DFT results

We ran DFT-LDA on Hf1 S1 Se1 (space group C2/c) and found that its m_h* (harmonic average over directions) is 0.280 m₀. We ran DFT-LDA on beryllium monoxide (space group P6₃/m) and found that its computed largest energy gap near the Fermi level is 6.816 eV and its computed gap between the highest occupied and lowest unoccupied levels is 6.816 eV. In the lab, BeO (P63mc) shows a band gap of 10.6 eV. When a neutral vacancy on the Zn sublattice (V_Zn) in Mg2 O3 Zn1 (space group Ama2) (24 atoms per supercell) is calculated with DFT (PBEsol) (remark: doubtful), the total magnetic moment per cell is 0.229 μ_B and the largest local spin magnetic moment μ_spin is 0.292 μ_B. We ran PBEsol+DMFT on Al2 Co1 Cr1 Pt2 Ti2 (space group P4̄m2) and found that its largest persistent d-electron local moment in the paramagnet is 0.740 μ_B and its largest instantaneous d-shell magnetic moment is 1.871 μ_B.